In2SnSe4 (C2/m)
functional: PET-OMAD-S (machine-learned potential)
lowest optical phonon at the zone centre (negative if imaginary): 52.88 cm⁻¹

Cs3AuI2 (I4/mmm)
functional: rev-vdW-DF2
lowest optical phonon at the zone centre (negative if imaginary): 15.33 cm⁻¹

MgGeTe2 (R-3m)
functional: AM05
lowest optical phonon at the zone centre (negative if imaginary): 75.04 cm⁻¹

MgHfPd2 (Fm-3m), +1% biaxial strain in the (111) plane
functional: HSE06
lowest optical phonon at the zone centre (negative if imaginary): 89.55 cm⁻¹

K2ZnGeCl6 (R3), -1.5% biaxial strain in the (10-10) plane
functional: r²SCAN
lowest optical phonon at the zone centre (negative if imaginary): 33.71 cm⁻¹

HfTaC2 (Pmmn)
functional: GGA-PBEsol
lowest optical phonon at the zone centre (negative if imaginary): 116.7 cm⁻¹
electron-phonon coupling constant λ: 0.548
electrons' mean free path at 300 K: 6.481 nm

NaCrTiS4 (Cm)
functional: GGA-PBEsol
lowest optical phonon at the zone centre (negative if imaginary): 29.88 cm⁻¹

ZrNi5 (Cmmm)
functional: r²SCAN
lowest optical phonon at the zone centre (negative if imaginary): 134.4 cm⁻¹

K2PdF3Br (Amm2)
functional: GGA-PBEsol
lowest optical phonon at the zone centre (negative if imaginary): 41.57 cm⁻¹

MnAl5 (P-62m), +0.5% biaxial strain in the (0001) plane
functional: vdW-DF3-opt1
lowest optical phonon at the zone centre (negative if imaginary): 161.7 cm⁻¹

ScIn5N6 (P-4m2)
functional: r²SCAN
lowest optical phonon at the zone centre (negative if imaginary): 66.74 cm⁻¹

Mg2ZnPb3Se3Te3 (Cm), on the lattice of Mg2ZnCd3Se3Te3
functional: r²SCAN
lowest optical phonon at the zone centre (negative if imaginary): 32.50 cm⁻¹

Ir2Hg5 (C2/m)
functional: PET-OMAD-S (machine-learned potential)
lowest optical phonon at the zone centre (negative if imaginary): 38.29 cm⁻¹

MgYNO (Pmc2_1)
functional: GGA-PBEsol
lowest optical phonon at the zone centre (negative if imaginary): 106.5 cm⁻¹
mean electronic relative permittivity: 5.059
long-wavelength refractive index (mean over directions): 2.249

Y5SbP4 (Immm)
functional: r²SCAN
lowest optical phonon at the zone centre (negative if imaginary): 77.40 cm⁻¹

ZnCd3Te4 (P3m1)
functional: LDA
lowest optical phonon at the zone centre (negative if imaginary): 23.21 cm⁻¹

Pt9Al2Sn (P-3m1)
functional: r²SCAN
lowest optical phonon at the zone centre (negative if imaginary): 39.30 cm⁻¹

Sr2SnPbSi (Pm), +2.4% biaxial strain in the (010) plane
functional: r²SCAN
lowest optical phonon at the zone centre (negative if imaginary): 49.93 cm⁻¹

A15 Zr3Au
functional: r²SCAN
lowest optical phonon at the zone centre (negative if imaginary): 88.73 cm⁻¹

Ni2GeO4 (Fd-3m), at 16 GPa
functional: HSE12s
lowest optical phonon at the zone centre (negative if imaginary): 181.7 cm⁻¹

Y2Co2Ga (Immm)
functional: SevenNet-0 (machine-learned potential)
lowest optical phonon at the zone centre (negative if imaginary): 101.7 cm⁻¹

HgZn5Te6 (C222)
functional: PET-MAD-S 1.6 (machine-learned potential)
lowest optical phonon at the zone centre (negative if imaginary): 36.37 cm⁻¹
mean lattice thermal conductivity at 300 K: 3.944 W/(m K)
mean lattice thermal conductivity at 300 K with a single isotope of each element: 4.018 W/(m K)

Y6Zn4AlGa (C2/m)
functional: GGA-PBEsol
lowest optical phonon at the zone centre (negative if imaginary): 70.66 cm⁻¹

LaLuSe3 (Pnma)
functional: HSEsol
lowest optical phonon at the zone centre (negative if imaginary): 26.60 cm⁻¹